DFT results

Calculations on Li₄Ce₃AgSe₈ (R3̄m) with r2SCAN yield a mean atomic volume of 23.7 Å³/atom.